AcPtGe in I4₁md by DFT-r2SCAN => ρ 11.11 g/cm3, energy relative to competing phases -67 meV per atom, E_coh 5.53 eV atom⁻¹, total density of states (TDOS) at E_F 0.57 per eV per atom